| Compound | Symmetry | Case | Method | Nuclear quadrupole coupling constant (NQCC) of gallium-69 [MHz] | Spin-up minus spin-down electron count in the atom's Voronoi cell [electrons] |
|---|---|---|---|---|---|
| wurtzite gallium mononitride | - | Ca substitutional on Ga paired with a Zn substitutional on Ga (CaGa–ZnGa), charge -1, spin 1/2, about Cs symmetry, nucleus: Ga with 4 N at 1.91 to 1.96 Å, 3.42 Å from the atom with the most spin, mean of 2 alike | r²SCAN on HSE06 geometries | -11.2 | -0.002 |
| beta-Ga2O3 | C2/m | C on O's site next to Si on Ga's site, charge 0, spin 1/2, on the Ga site with 4 O at a mean 1.84 Å and the O site with 3 Ga at a mean 1.87 Å, about C1 symmetry, nucleus: Ga with 3 O at 1.86 to 1.91 Å and 1 C at 1.89 Å, 1.89 Å from the atom with the most spin | r²SCAN on HSE06 geometries | -41.8 | 0.007 |